Simulation summary

r2SCAN meta-GGA gives a Cd_In center in indium nitride a nearest-neighbour Cd–N distance, charge state -1 of 2.25 Å and an off-center displacement of Cd (charge state -1) of 0.01 Å.